{"formula": "rhombohedral Mn4Ge3Si", "sg": "R3, no. 146", "xc": "r2SCAN", "remark": "the magnetic order is undecided", "maximum on-site magnetic moment [Bohr magnetons]": 2.54, "magnetization [T]": 1.01, "absolute value of the spin polarization at EF [%]": 9, "lowest energy among non-FM spin configurations, referenced to FM [meV per magnetic atom]": 3}